DFT results

When the three-pulse thermal ALD process for CoSi2 with Co(CH2CHCH2)(CO)3 first, SiCl4 second and H2 third on Si-terminated CoSi2(111) (doses: 10 Pa for 2 s then 100 Pa for 10 s then 100 Pa for 10 s, with 5 s purges) is calculated with a mean-field microkinetic model on optB88-vdW//rev-vdW-DF2 (worse than guessing on published processes) (remark: this model missed its lab check; growth from the precursor alone may be false; the model has no sink for the precursor's carbon, so any that stays limits growth; no growth of CoSi2, with solid C favoured; that may be false, as this functional puts deposition too far uphill), the net number of Co atoms deposited per unit area per cycle at 100 °C is 0.00 atoms/nm² and the net number of Si atoms deposited per unit area per cycle at 100 °C is 0.00 atoms/nm². When thermal ALD of CoSi on Co/Si-terminated CoSi(100) using sequential pulses of CpCo(CO)2, SiCl4 and H2 (doses: 10 Pa for 2 s then 100 Pa for 10 s then 100 Pa for 10 s, with 5 s purges) is calculated with a mean-field microkinetic model on RPBE//rev-vdW-DF2 (worse than guessing on published processes) (remark: this model missed its lab check; growth from the precursor alone may be false; the model has no sink for the precursor's carbon, so any that stays limits growth; self-limited growth, off the film's composition, with solid C favoured; not yet steady), the net number of Co atoms deposited per unit area per cycle at 300 °C is 0.52 atoms/nm² and the net number of Si atoms deposited per unit area per cycle at 300 °C is 0.00 atoms/nm².